{"compound": "tetragonal InPS4", "space_group": "No. 82", "method": "at 0 K, LDA", "maximum clamped Pockels coefficient r^S [pm/V]": 7.51, "maximum clamped electro-optic figure of merit n³r [pm/V]": 123.6, "highest ratio of constant-strain n³r to relative permittivity along the field [pm/V]": 12.84}
{"compound": "KNaSb2Se4", "space_group": "P2/c", "method": "at 0 K, the Pockels tensor", "maximum clamped Pockels coefficient r^S [pm/V]": 0.00, "clamped (n³r/ε)_max with ε along the field [pm/V]": 0.00, "maximum clamped electro-optic figure of merit n³r [pm/V]": 0.00}
{"compound": "rhombohedral Mg3Al3N5", "space_group": "No. 160", "method": "at 0 K, r2SCAN", "maximum clamped Pockels coefficient r^S [pm/V]": 1.11, "highest ratio of constant-strain n³r to relative permittivity along the field [pm/V]": 0.91, "clamped Pockels figure of merit n³r maximised over direction [pm/V]": 11.5}
{"compound": "Ca2Al2O5", "space_group": "Ima2", "method": "at 0 K, r2SCAN", "maximum clamped Pockels coefficient r^S [pm/V]": 1.11, "clamped Pockels figure of merit n³r maximised over direction [pm/V]": 6.3, "highest ratio of constant-strain n³r to relative permittivity along the field [pm/V]": 0.44}